Within DFT-r2SCAN, AlGaNAs (space group Pmm2) (remark: doubtful: it includes the strain energy of another functional's geometry) is found to have a ΔE_mix vs. P-4m2 Ga₂NAs and P-4m2 Al₂NAs of -9.391 meV/atom.